crystal & space group & case & method & result \\
\hline
Ga2ICl7 & C2 & element: I & r2SCAN+rVV10 & main component Vzz of the iodine EFG tensor 205.80 10²¹ V/m²; EFG asymmetry parameter η at I 0.01; ¹²⁷I quadrupolar coupling constant CQ 3423.6 MHz; highest ¹²⁷I NQR frequency 1027.1 MHz \\
HI & P-4 & element: I & r2SCAN+D4 & main component Vzz of the iodine EFG tensor 96.09 10²¹ V/m²; EFG asymmetry parameter η at I 0.17; ¹²⁷I quadrupolar coupling constant CQ 1598.5 MHz; highest ¹²⁷I NQR frequency 476.7 MHz \\
GaIBr2Cl2 & P2/c & - & DFT-r2SCAN & main component Vzz of the iodine EFG tensor 199.67 10²¹ V/m²; EFG asymmetry parameter η at I 0.03; highest ¹²⁷I NQR frequency 996.3 MHz \\
Te3I4Br4 & C2/m & - & DFT-r2SCAN & main component Vzz of the iodine EFG tensor 90.29 10²¹ V/m²; EFG asymmetry parameter η at I 0.13; highest ¹²⁷I NQR frequency 449.1 MHz \\
Ag4ICl5 & C2/m & - & r2SCAN+D4 & main component Vzz of the iodine EFG tensor 192.30 10²¹ V/m²; EFG asymmetry parameter η at I 0.02; highest ¹²⁷I NQR frequency 959.6 MHz \\
AuI2Br & P4_12_12 & - & r2SCAN+rVV10 & main component Vzz of the iodine EFG tensor 97.00 10²¹ V/m²; EFG asymmetry parameter η at I 0.37; highest ¹²⁷I NQR frequency 472.1 MHz \\
MgPtI6 & P312 & - & DFT-r2SCAN & main component Vzz of the iodine EFG tensor 78.97 10²¹ V/m²; EFG asymmetry parameter η at I 0.42; ¹²⁷I quadrupolar coupling constant CQ 1313.7 MHz \\
vacancy-ordered double perovskite Cs2PdI6 & - & - & r2SCAN+rVV10 & main component Vzz of the iodine EFG tensor 78.85 10²¹ V/m²; EFG asymmetry parameter η at I 0.00; highest ¹²⁷I NQR frequency 393.5 MHz \\
AgICl4 & Ibam & - & r2SCAN+D4 & main component Vzz of the iodine EFG tensor -178.63 10²¹ V/m²; EFG asymmetry parameter η at I 0.02; highest ¹²⁷I NQR frequency 891.4 MHz \\
Te2I & Pbam & - & r2SCAN+D4 & main component Vzz of the iodine EFG tensor -34.83 10²¹ V/m²; EFG asymmetry parameter η at I 0.40; highest ¹²⁷I NQR frequency 168.9 MHz \\
SnICl & Pnma & - & DFT-r2SCAN & main component Vzz of the iodine EFG tensor -29.83 10²¹ V/m²; EFG asymmetry parameter η at I 0.07; highest ¹²⁷I NQR frequency 148.7 MHz \\